DFT results

We ran HSE06 + Boltzmann transport with a constant mean free path on hexagonal ZrPt3 (r2SCAN structure) (remark: the same calculation in r2SCAN missed its lab check; so anisotropic that a polycrystal's value can lie far from the mean) and found that its apparent carrier density 1/(e·abs(⟨R_H⟩)) at 295 K is 1.25 ×10²² cm⁻³ and its μ_H/λ at 295 K (mean free path λ in nm) is 0.790 cm2/V·s. We ran HSE06 + Boltzmann transport with a constant mean free path on LaNi2Ge2 (I4/mmm, #139) (r2SCAN structure) (remark: the same calculation in r2SCAN missed its lab check) and found that its apparent carrier density 1/(e·abs(⟨R_H⟩)) at 295 K is 5.74 ×10²² cm⁻³ and its μ_H/λ at 295 K (mean free path λ in nm) is 0.936 cm2/V·s. When YCo2B2 (I4/mmm) (r2SCAN structure) is calculated with PBEsol + Boltzmann transport with a constant mean free path (remark: the same calculation in r2SCAN missed its lab check), the apparent carrier density 1/(e·abs(⟨R_H⟩)) at 295 K is 2.94 ×10²² cm⁻³ and the μ_H/λ at 295 K (mean free path λ in nm) is 1.49 cm2/V·s. When δ-ZrH2 (r2SCAN structure) is calculated with r2SCAN+SOC + Boltzmann transport with a constant mean free path (remark: the same calculation in r2SCAN missed its lab check; the lattice has imaginary phonons at 295 K in one or more functionals), the apparent carrier density 1/(e·abs(⟨R_H⟩)) at 295 K is 4.63 ×10²² cm⁻³ and the μ_H/λ at 295 K (mean free path λ in nm) is 0.939 cm2/V·s. We ran LAK + Boltzmann transport with a constant mean free path on CsK2 (P63/mmc, #194) (r2SCAN structure) (remark: the same calculation in r2SCAN missed its lab check) and found that its apparent carrier density 1/(e·abs(⟨R_H⟩)) at 295 K is 1.34 ×10²² cm⁻³ and its μ_H/λ at 295 K (mean free path λ in nm) is 1.24 cm2/V·s. We ran HSE06 + Boltzmann transport with a constant mean free path on HfCuSi (Pnma, #62) (r2SCAN structure, axes b < a < c) (remark: the same calculation in r2SCAN missed its lab check) and found that its apparent carrier density 1/(e·abs(⟨R_H⟩)) at 295 K is 2.24 ×10²² cm⁻³ and its μ_H/λ at 295 K (mean free path λ in nm) is 1.47 cm2/V·s. We ran HSE06 + Boltzmann transport with a constant mean free path on SrMgIn3 (I-4m2, #119) (r2SCAN structure) (remark: the same calculation in r2SCAN missed its lab check; so anisotropic that a polycrystal's value can lie far from the mean) and found that its apparent carrier density 1/(e·abs(⟨R_H⟩)) at 295 K is 8.14 ×10²² cm⁻³ and its μ_H/λ at 295 K (mean free path λ in nm) is 0.303 cm2/V·s. When LiAg2Ge (Fm-3m, #225) (r2SCAN structure) is calculated with PBEsol + Boltzmann transport with a constant mean free path (remark: the same calculation in r2SCAN missed its lab check), the apparent carrier density 1/(e·abs(⟨R_H⟩)) at 295 K is 2.96 ×10²² cm⁻³ and the μ_H/λ at 295 K (mean free path λ in nm) is 1.75 cm2/V·s.